Sc3PtRh2Ga3 (space group P-62m) was studied in PET-OMAD-S (machine-learned potential), where its elastic stiffness coefficient c44 equals 54.02 GPa, its VRH Poisson's ratio equals 0.363, its aggregate compressional wave velocity VP equals 4.631 km s⁻¹, its transverse sound velocity vt of the polycrystalline aggregate equals 2.149 km s⁻¹ and its Debye temperature derived from elastic moduli equals 282.8 K.
Within MACE-MPA-0 (machine-learned potential), Ta2Mo3C2N3 (space group P-6m2) is found to have an elastic stiffness coefficient c44 of 92.88 GPa, a VRH Poisson's ratio of 0.347, an aggregate compressional wave velocity VP of 7.018 km s⁻¹, a transverse sound velocity vt of the polycrystalline aggregate of 3.397 km s⁻¹ and a Debye temperature derived from elastic moduli of 518.3 K.